Computed values

The complex formed by an O monovacancy and a Si-on-Hf substitution in ferroelectric orthorhombic HfO$_2$ (charge -3, spin 1/2, on the O site with 3 Hf at a mean 2.10 Å, about C1 symmetry, nucleus: Si with 2 O at 1.76 to 1.79 Å and 2 Hf at 2.59 to 2.83 Å, part of the defect and with the most spin) was studied in PBEsol on HSE06 geometries (remark: the electron may be partly the host's own; the isotropic part lacks core polarization), where its Si-29 contact hyperfine constant equals -199 MHz and its ²⁹Si dipolar hyperfine coupling T (A∥ = a$_{iso}$ + 2T) equals -22.5 MHz.
Within transition-state theory on RPBE with r2SCAN+rVV10's prefactor, a single fluorine atom on the (100) face of gold (remark: the same calculation in r2SCAN+rVV10 missed its lab check on barriers; only a scale, as the barrier is under 3 kT) is found to have a per-path rate constant for hopping in the lowest-barrier direction at 400 °C of 3.3e+11 s⁻¹.
interstitial-type N defect near the boundary of a SiO$_2$ layer on Si$_3$N$_4$ (5.9 Å deep in the amorphous Si$_3$N$_4$ measured from interface #1, number of Si bonds 3 for charge +1 e and 3 for charge -1 e) was studied in TASK (remark: one site in one model; the defect moves or rebonds away from this site; the same calculation in HSE06 missed its lab check), where its effective Hubbard correlation energy U of the defect at charge 0 equals 1.00 eV.
Within RPBE//rev-vdW-DF2, the reaction Al(C2H5)3* → Al(C2H5)2* + C2H5* on Al-terminated θ-CuAl2(001) precovered with 1.1 iPr-amd per nm² (1.83 nm² cell, iPr-amd: N,N'-diisopropylacetamidinate) (remark: no saddle was found on the path; the clean surface's cell may differ in width) is found to have a shift in the gas-referenced energy maximum of the proposed path relative to the clean surface of 0.49 eV.
Within LAK + Landauer transport, L12 Al$_3$Sc Σ5 (310)[001] STGB containing Ru substituted for Al (1.89 at/nm² of solute) (remark: the same calculation in r2SCAN missed its lab check on pure metals' clean boundaries; may not be converged) is found to have an increase in resistance-area product over the clean boundary of -0.12 fΩ m², a specific resistance (resistance × area) of 1.69 fΩ m², a mean reflection coefficient for electrons of 49.4 % and a conductance per area from the Landauer formula of 0.2918 ×10¹⁵ S/m².
Within RPBE//rev-vdW-DF2, the reaction NiCp(NO)* + H* → Ni(NO)* + CpH* on Ni(111) (remark: this method puts whole depositions too far uphill; a ligand is bound by another atom than usual) is found to have a reaction energy for separately adsorbed reactants and products of 0.97 eV.
gaseous Ir(acac) (name: (acetylacetonato)iridium) was studied in binary-encounter-Bethe (BEB) theory on G0W0 levels//ωB97X-D3(BJ) (remark: not checked against measurements), where its electron-impact TICS at 8 eV equals 0.715 Å², its electron-impact TICS at 10 eV equals 2.43 Å², its electron-impact TICS at 12 eV equals 4.17 Å², its electron-impact TICS at 15 eV equals 6.90 Å², its electron-impact TICS at 20 eV equals 12.0 Å² and its electron-impact TICS at 30 eV equals 19.0 Å².
Within CCSD(T)//ωB97X-D3(BJ), the gas-phase dissociative electron attachment e⁻ + ZrCl2(OiPr) → ZrCl2 + OiPr⁻ (remark: not checked against measurements) is found to have a thermochemical threshold at 0 K of 3.71 eV.